{"formula": "amorphous SiO2 film surface with an areal OH density of 4.1/nm²", "case": "reaction O-H* + Ir(MeCp)(chd) → O-Ir(chd)* + MeCpH (Ir(MeCp)(chd) = (1,3-cyclohexadiene)(methylcyclopentadienyl)iridium) at a full inhibitor layer of (dimethylamino)trimethylsilane (bound by SiMe3(NMe2) + H* → SiC3H9* + C2H7N; 2.8 per nm²), less one molecule per cell,, lateral cell area 1.45 nm², under 10 Pa of gas", "xc": "transition-state theory on HSE06-D3(BJ)//r2SCAN+rVV10", "remark": "not checked against measurements; one patch of a glass that a learned potential made; the slab has a lower form; with estimated vibrations", "E_a(from adsorbed state, 250 °C) in the Arrhenius rate law [eV]": 2.10, "common logarithm of the forward reaction rate coefficient (per second, from the adsorbed state) at 250 °C": -6.7, "log10(k_−1/s⁻¹) for the reverse step at 250 °C": 8.3, "log10 of the probability of reaction per gas-surface collision at 250 °C": -18.4}
{"formula": "pristine W(110)", "case": "triisobutylaluminium adsorbed on a full inhibitor layer of aniline (bound by aniline → C6H6N* + ½ H2; 2.7 per nm²), less one molecule per cell,, lateral cell area 1.48 nm², under 10 Pa of gas", "xc": "transition-state theory on r2SCAN+rVV10", "remark": "not checked against measurements; with estimated vibrations", "log10 of the equilibrium site occupancy (fraction of sites) by the intact molecule at 250 °C, neglecting reactions": 0.0}
{"formula": "pristine Cu(100)", "case": "reaction [C4H9S]* + HfCl4 → Cl* + [C4H9S]HfCl3 at a full inhibitor layer of butanethiol (bound by BuSH → C4H9S* + ½ H2; 5.9 per nm²), less one molecule per cell,, lateral cell area 1.01 nm², under 10 Pa of gas", "xc": "transition-state theory on r2SCAN+rVV10", "remark": "not checked against measurements; from a constrained structure, not a true saddle; the reference layer relaxed to a lower form; the top may be a constrained point on the way into the layer; with estimated vibrations", "log10 of the net rate per site in s⁻¹ at 150 °C, for this reaction in the absence of competing ones": -3.4, "log10 of the net rate per site in s⁻¹ at 250 °C, for this reaction in the absence of competing ones": -2.6, "log10 of the net rate per site in s⁻¹ at 350 °C, for this reaction in the absence of competing ones": -2.1}
{"formula": "amorphous Si3N4 surface with 4.3 NH2 nm⁻² and 4.3 NH nm⁻²", "case": "tetrakis(dimethylamido)hafnium adsorbed on a full inhibitor layer of phenol (bound by phenol → C6H5O* + H*; 1.7 per nm²), less one molecule per cell,, supercell area of 1.16 nm²", "xc": "optB88-vdW//r2SCAN+rVV10", "remark": "not checked against measurements; one patch of a glass that a learned potential made; the slab has a lower form", "molecular adsorption energy (negative if bound) [eV]": -1.31}
{"formula": "amorphous WO3 with 4.1 OH per nm² (a model of tungsten's native oxide), carrying the product of MoO2(acac)2 → MoO2(acac)* + acac*", "case": "reaction MoO2(acac)* + H2 → MoHO2* + Hacac, supercell area of 1.46 nm²", "xc": "r2SCAN+rVV10", "remark": "not checked against measurements; a structure isn't fully relaxed; one patch of a glass that a learned potential made; the precursor's own reaction is doubtful", "ΔE_rxn (separated reactants → separated products) [eV]": 1.60, "desorption energy of the gaseous by-product [eV]": 0.66}
{"formula": "hydroxylated monoclinic HfO2(-111) surface with 2.3 terminal and 2.3 bridging OH groups per nm²", "case": "HfCl4 adsorbed on a full inhibitor layer of butanethiol (bound by BuSH + OH* → C4H9S* + H2O; 3.8 per nm²), less one molecule per cell,, supercell area of 1.31 nm²", "xc": "r2SCAN+rVV10", "minimum Cl(molecule)–Hf(surface) distance [Å]": 2.68, "minimum Hf(molecule)–O(surface) distance [Å]": 2.23, "shortest distance from the molecule's Hf to an inhibitor's S [Å]": 2.54, "z(Hf, precursor) − z(top heavy atom, undisturbed layer) [Å]": -3.4, "net QTAIM (Bader) charge of the adsorbed species [e]": -0.16}
{"formula": "bare W-terminated (0001) surface of WC", "case": "reaction HfCp(NMe2)3 → Hf(NMe2)3* + C5H5* (HfCp(NMe2)3 = (cyclopentadienyl)tris(dimethylamido)hafnium), lateral cell area 0.88 nm², under 10 Pa of gas", "xc": "transition-state theory on optB88-vdW//r2SCAN+rVV10", "remark": "r2SCAN+rVV10 missed its lab check on sticking probabilities; a higher saddle may lie on the way; crowded by its periodic images; with estimated vibrations", "common logarithm of the forward reaction rate coefficient (per second, from the adsorbed state) at 250 °C": -2.1}
{"formula": "TiN(111) capped with a complete NH layer in place of the next N layer", "case": "tetrakis(tert-butoxo)hafnium adsorbed, supercell area of 1.47 nm²", "xc": "r2SCAN+rVV10", "remark": "not checked against measurements", "molecular adsorption energy (negative if bound) [eV]": -1.06}